Calculated properties

Sb6 cluster on Ir(111), lowest heaped or upright form by r2SCAN+rVV10 → shortest Sb-Sb distance within the cluster 3.00 Å, shortest distance to a surface Ir atom 2.58 Å, net Bader charge on the cluster 2.33 e, net Hirshfeld spin moment on the cluster 0.0 μB, adhesion energy against the free cluster frozen in this shape (positive if bound) 14.99 eV